Computed values

Compound, Space group, Functional, Hole effective mass along the a axis [m_e], Hole mass parallel to the c-axis [m_e], Hole effective mass along the b axis [m_e]
MnCsSe2, "Immm, no. 71", r2SCAN+rVV10, 3.4, 14, 23